Q: What does HSE06 on r2SCAN geometries give for a Zn atom (bonded to 4 O; 3.56 Å from the defect) at an O vacancy holding one H (charge +1; as H on metal; the missing O was bonded to 2 In and 2 Zn; nearest metals Zn at 1.9 Å, Zn at 2.2 Å, In at 2.4 Å, In at 2.4 Å and Zn at 3.1 Å) in amorphous indium-zinc oxide (1:3 In:Zn) (remark: such values missed their lab check; a learned potential made the glass)?
A: The ⁶⁷Zn NMR quadrupolar coupling parameter C_Q is -18.4 MHz.

Q: What does LAK on r2SCAN geometries give for a Zn atom (bonded to 5 O at 1.95 to 2.23 Å) in amorphous indium-zinc oxide (1:5 In:Zn) (quenched, defect-free, sample ID 4) (remark: such values missed their lab check; a learned potential made the glass)?
A: The ⁶⁷Zn NMR quadrupolar coupling parameter C_Q is 6.3 MHz.